First-principles data

[HSE06] InS (indium monosulfide), atomically thin sheet, +2.4% uniaxial strain along a shortest lattice vector, other dimensions held: calculated minimum direct band gap = 2.714 eV
[r2SCANh] In4AsN3 (P-43m), +0.75% uniaxial strain along [111] (remark: doubtful: the k-mesh, or the interpolation on it, may be too coarse): calculated minimum direct band gap = 0.244 eV
[HSE06] Ge6SSe3Te2 (C2/m), at 1.5 GPa: calculated minimum direct band gap = 0.238 eV
[GW (G0W0@PBE)] FeAs₂ (iron diarsenide) (Pnnm), on the lattice of RuAs2 (remark: doubtful: the step to a band edge, which was taken from another method's bands, may not hold here): calculated minimum direct band gap = 0.488 eV